Calculated properties

Calculations on Co-site Cu at the Σ11 symmetric tilt grain boundary with (113) boundary plane and [1-10] tilt axis in fluorite CoSi₂ (0.94 nm² per solute atom) with RPBE (remark: not checked against measurements; the fracture surfaces are metastable) yield a Rice-Wang ΔW_sep per solute, no solute migration to a better surface site after cleavage (< 0 embrittling) of -0.57 eV.